Calculated properties

- BaMn(PO₄)F₂ in P2₁/c: HSE06 hybrid DFT sizes of the largest moments within atomic spheres (Mn) 3.32 μB
- ScMgPdSn in F4̄3m: r2SCAN meta-GGA permittivity at 633 nm (ε1) -2.4, permittivity at 633 nm (ε2) 9.5